Simulation summary

Al5 Au1 La1 Pt1 (space group Imm2) was studied in PET-OMat-S (machine-learned potential), where its incompressibility equals 93 GPa. Within MACE-MPA-0 (machine-learned potential), Pt3 Ta5 (space group Cmmm) is found to have an incompressibility of 228 GPa. Within PET-OMat-S (machine-learned potential), C7 Hf2 Ta2 V3 (space group R3̄m) is found to have an incompressibility of 272 GPa. Ba1 K1 Mo6 Te6 (space group P6̄) was studied in DFT (r2SCAN), where its incompressibility equals 41 GPa. Within PET-OMat-S (machine-learned potential), InMnGaF6 (space group P312) is found to have an incompressibility of 33 GPa. Within DFT-PBEsol, Al2 La1 Sc2 (space group P4/mbm) is found to have an incompressibility of 67 GPa. Within DFT-PBEsol, Mo3 V3 W2 (space group Immm) is found to have an incompressibility of 262 GPa. Within PET-MAD-S 1.6 (machine-learned potential), Sr3Zn3Cd2InGa6 (space group C2) is found to have an incompressibility of 52 GPa. Cd4HgSeTe4 (space group I-4) was studied in PET-OMat-S+D3(BJ) (machine-learned potential), where its incompressibility equals 41 GPa. Within rVV10, Ga1 In3 Se2 Te2 (space group Pm) is found to have an incompressibility of 25 GPa. Fe2 Ni7 (space group P3̄1m) was studied in EAM (force field), where its incompressibility equals 217 GPa. In5 P3 Sb2 (space group C2) was studied in PET-OMAD-S (machine-learned potential), where its incompressibility equals 54 GPa.